Computed values

With DFT (r2SCAN), we obtain for wurtzite-stannite Ag2ZnGeS4 an atomic volume of 21.5 A^3/atom.
With DFT (r2SCAN), we obtain for a (100)-oriented surface of Mn1 O4 Sc2 [Fd-3m] (remark: may be polar) a surface energy γ of 1.59 J/m².